{"compound": "α-cristobalite SiO₂(101) with a single-silanol density of 4.9 nm⁻²", "system": "band of the Si-O stretch of OH bonded to Si (mixed with the motion of the slab's own bonds; bend of OH bonded to Si; the higher in wavenumber of 2 such; 3 modes per cell) at the reacting site before the step O-SiMe3* + [AlMe2(OiPr)]2 → O-Al2Me3(OiPr)2* + SiMe4 (earlier: SiMe3(NMe2) binds at O-H and loses NMe2 as HNMe2), lateral cell size 1.6 nm²", "method": "rev-vdW-DF2", "remark": "such values missed their lab check in r2SCAN+rVV10", "harmonic wavenumber (intensity-weighted mean) [cm-1]": 940}
{"compound": "alpha-gallium nitride", "system": "Fe_Ga-Liᵢ complex, charge 0, Cs symmetry, local vibrational mode: the 6th highest of 6, in a phonon gap", "method": "DFT (r2SCAN)", "remark": "its lab check passed, but had no case like this", "harmonic wavenumber [cm-1]": 470, "harmonic wavenumber (⁶Li in place of ⁷Li at the defect's Li) [cm-1]": 498}
{"compound": "hydroxylated α-Al₂O₃(0001) slab bearing 15.3 bridging OH per square nanometer of surface", "system": "band of the rock of CH3 bonded to N (mixed with the bend of OH bonded to two Al; antisymmetric N-C stretch of CH3 bonded to N; the 2nd highest in wavenumber of 3 such; 2 modes per cell) at the reacting site after the step O-H* + SiMe2(NMe2)2 → O-SiMe2(NMe2)* + HNMe2, lateral cell size 1.4 nm²", "method": "rev-vdW-DF2", "remark": "such values missed their lab check in r2SCAN+rVV10; the product may have lower forms", "harmonic wavenumber (intensity-weighted mean) [cm-1]": 1147}
{"compound": "Ge(110) covered with hydrogen except at the reacting site", "system": "band of the bend of GeH bonded to three Ge (2 modes per cell) beside the reacting site before the step AsH3(g) → AsH2* + H* (at two bonded surface atoms (bare Ge and bare Ge)), lateral cell size 1.4 nm²", "method": "DFT-PBEsol", "harmonic wavenumber (intensity-weighted mean) [cm-1]": 546}
{"compound": "β-Si3N4(0001) with 6.0 OH and 6.0 NH per nm²", "system": "band of the Si-O stretch of OH bonded to Si (4 modes per cell) at the reacting site before the step O-H* + Hf(NMe2)4 → O-Hf(NMe2)3* + HNMe2, 1.5 nm² cell", "method": "DFT-PBEsol", "remark": "such values missed their lab check in r2SCAN+rVV10", "harmonic wavenumber (intensity-weighted mean) [cm-1]": 913}
{"compound": "zinc-blende ZnSe", "system": "Al_Zn-V_Zn complex, charge -1, Cs symmetry, local vibrational mode: the 2nd highest of 3, mainly a stretch of Se-Al", "method": "DFT (r2SCAN)", "harmonic wavenumber [cm-1]": 336, "harmonic wavenumber (64-site cell, one k-point) [cm-1]": 340}
{"compound": "molybdenite (molybdenum disulfide)", "space_group": "P6₃/mmc, No. 194", "system": "Cl_S-N_S complex, 2H polytype, at the measured lattice, charge 0, C3v symmetry, local vibrational mode: the 3rd highest of 3, mostly of atoms other than the defect's N, in a phonon gap", "method": "RPBE", "remark": "its lab check passed, but had no case like this", "harmonic wavenumber [cm-1]": 252}
{"compound": "zinc-blende gallium phosphide", "space_group": "F-43m, No. 216", "system": "O_P-O_P complex, charge -2, C1 symmetry, local vibrational mode: the 2nd highest of 5, shared by the defect's O and O", "method": "PBEsol at r²SCAN's lattice", "remark": "the cell may be too small", "harmonic wavenumber (64-site cell, one k-point) [cm-1]": 485}
{"compound": "zinc-blende aluminum arsenide", "system": "O_As-Hᵢ complex, charge +2, Cs symmetry, local vibrational mode: the highest of 7, mainly a stretch of O-H", "method": "RPBE at r²SCAN's lattice", "harmonic wavenumber (64-site cell, one k-point) [cm-1]": 3406}
{"compound": "monoclinic ZrO2", "space_group": "P21/c", "system": "Hf on Zr's site next to N on O's site, charge +4, at a 3-fold site of O, C1 symmetry, local vibrational mode: the 2nd highest of 2, an asymmetric O-N-O stretch", "method": "HSE06 at r²SCAN's lattice", "remark": "its lab check passed, but had no case like this", "harmonic wavenumber [cm-1]": 1032}
{"compound": "bare monoclinic HfO2(-111)", "system": "band of the Hf-F stretch of F bonded to Hf and Mo (mixed with the Mo-F stretch of F bonded to Hf and Mo; the 2nd highest in wavenumber of 3 such; one mode per cell) at the reacting site after the step MoF6 → MoF5* + F*, 1.3 nm² cell", "method": "rev-vdW-DF2", "remark": "such values missed their lab check in r2SCAN+rVV10; other bonds also changed, which the equation doesn't show; the product may have lower forms", "harmonic wavenumber [cm-1]": 446}
{"compound": "Si(001)-(2×1) slab with the remaining surface sites passivated by hydrogen", "system": "band of the Si-Si stretch of SiH3 bonded to Si (mixed with the motion of the slab's own bonds; one mode per cell) at the reacting site after the step SiH3CH3(g) → SiH3* + CH3* (at the two atoms of one dimer (bare Si and bare Si)), lateral cell size 2.4 nm²", "method": "rev-vdW-DF2", "remark": "the product may have lower forms", "harmonic wavenumber [cm-1]": 455}
{"compound": "clean Ru(0001)", "system": "band of the rock of CH2 bonded to N and Ru (mixed with the twist of CH2 bonded to N and Ru; one mode per cell) at the reacting site after the step NMe2* → MeN=CH2* + H* (earlier: NMe2 is adsorbed alone), lateral cell size 1.0 nm²", "method": "r²SCAN+rVV10", "remark": "such values missed their lab check in r2SCAN+rVV10; the product may have lower forms", "harmonic wavenumber [cm-1]": 631, "harmonic wavenumber with D in place of H [cm-1]": 462}
{"compound": "B4 zinc oxide", "system": "Na_Zn-Si_Zn complex, charge +1, C1 symmetry, local vibrational mode: the 2nd highest of 4", "method": "HSE06 at r²SCAN's lattice", "remark": "its lab check passed, but had no case like this", "harmonic wavenumber [cm-1]": 843}
{"compound": "rutile tin dioxide", "space_group": "P4₂/mnm, No. 136", "system": "N_O, charge -1, C2v symmetry, local vibrational mode: the only one, mainly a stretch of Sn-N", "method": "RPBE at r²SCAN's lattice", "remark": "its lab check passed, but had no case like this", "harmonic wavenumber [cm-1]": 869}
{"compound": "tungstenite (tungsten disulfide)", "space_group": "P6₃/mmc, No. 194", "system": "C_S-C_S complex, 2H polytype, at the measured lattice, charge 0, D3h symmetry, local vibrational mode: the highest of 5, shared by the defect's C and C, 2-fold degenerate", "method": "DFT (r2SCAN)", "harmonic wavenumber [cm-1]": 725, "harmonic wavenumber (from the fewer displacements used to compare functionals) [cm-1]": 727, "harmonic wavenumber (¹³C in place of ¹²C at both of the defect's C) [cm-1]": 698}
{"compound": "hafnon (hafnium silicate)", "system": "B_Si-Si_Hf complex, charge -1, Cs symmetry, local vibrational mode: the 2nd highest of 3, mainly a stretch of O-B, in a phonon gap", "method": "RPBE at r²SCAN's lattice", "remark": "its lab check passed, but had no case like this", "harmonic wavenumber (96-site cell, one k-point) [cm-1]": 830}
{"compound": "amorphous InGaZnO₄ with a surface OH density of 6.9 nm⁻²", "system": "band of the antisymmetric Ga-O stretch of O bonded to three Ga and Zn (mixed with the Zn-O stretch of O bonded to three Ga and Zn; one mode per cell) at the reacting site before the step O-GaMe2* + H2O → O-GaMe(OH)* + CH4 (earlier: GaMe3 binds at O-H and loses Me as CH4), lateral cell size 1.2 nm²", "method": "DFT-PBEsol", "remark": "such values missed their lab check in r2SCAN+rVV10; one small patch, and a learned potential made the glass; noisy force constants; less sure, as it couples to atoms that were held", "harmonic wavenumber [cm-1]": 551}
{"compound": "A-lanthanum oxide", "system": "N_O-Zr_La complex, charge +3, at a 4-fold site of O, C1 symmetry, further mode above the host's phonon bands: the only one, largest on an O with 1 Zr, 3 La and 5 O as neighbours", "method": "DFT (r2SCAN)", "harmonic wavenumber [cm-1]": 598}
{"compound": "C", "space_group": "Fd-3m", "system": "As on C's site next to interstitial C, charge +2, C1 but nearly Cs symmetry, local vibrational mode: the highest of 3 found about its light atoms, mainly a stretch of C-C", "method": "RPBE at r²SCAN's lattice", "harmonic wavenumber [cm-1]": 1835}
{"compound": "4H-silicon carbide", "system": "Ga_Si-Mg_Si complex, 4H polytype, charge -1, Cs symmetry, local vibrational mode: the 3rd highest of 3, mostly of atoms other than the defect's Mg, in a phonon gap", "method": "HSE06 at r²SCAN's lattice", "remark": "its lab check passed, but had no case like this; the ground state's spin is unsure", "harmonic wavenumber [cm-1]": 639}
{"compound": "(110) face of zinc-blende ZnS covered with one H₂S per outermost zinc atom, with one in three molecules dissociated into SH and H", "system": "band of the S-H stretch of hydrogen-bonded SH2 bonded to Zn (the lower in wavenumber of 2 such; one mode per cell) at the reacting site before the step S-H* + HfCl4 → S-HfCl3* + HCl, lateral cell size 1.2 nm²", "method": "r²SCAN+rVV10", "harmonic wavenumber [cm-1]": 2092, "harmonic wavenumber with D in place of H [cm-1]": 1506}
{"compound": "bare Ir(111)", "system": "band of the rock of CH3 bonded to Si (the 3rd highest in wavenumber of 3 such; one mode per cell) at the reacting site after the step SiHMe3 → SiMe3* + H*, 1.0 nm² cell", "method": "rev-vdW-DF2", "remark": "such values missed their lab check in r2SCAN+rVV10; the product may have lower forms", "harmonic wavenumber [cm-1]": 652}
{"compound": "zinc telluride", "space_group": "F-43m, No. 216", "system": "Cl_Te-V_Zn complex, charge -1, C3v symmetry, local vibrational mode: the only one, mostly of atoms other than the defect's Cl, in a phonon gap", "method": "DFT (r2SCAN)", "remark": "its lab check passed, but had no case like this", "harmonic wavenumber [cm-1]": 149, "harmonic wavenumber (64-site cell, one k-point) [cm-1]": 150, "harmonic wavenumber (³⁷Cl in place of ³⁵Cl at the defect's Cl) [cm-1]": 149}
{"compound": "2H-tungsten diselenide", "system": "N_Se-V_Se complex, 2H polytype, at the measured lattice, charge -1, C1 symmetry, local vibrational mode: the 3rd highest of 4", "method": "RPBE", "remark": "the ground state's spin is unsure", "harmonic wavenumber [cm-1]": 520}